DFT results

GGA-PBE predicts that the (10-10) face of PdAuSn2 (#164) (7.3 Å thick) has an average nearest-neighbor distance ⟨d_NN⟩ of 2.721 Å, a separation of the film's two opposite outermost atomic planes of 5.583 Å and a minimum nearest-neighbour distance of 2.704 Å.